We ran DFT (r2SCAN) on the (0001) surface of ScTi2B6 (P6/mmm) and found that its surface energy is 3.9 J/m². When a K2O6TeW(211) slab (P213) is calculated with DFT (r2SCAN) (remark: perhaps lowered by a distortion), the surface energy is 0.5 J/m².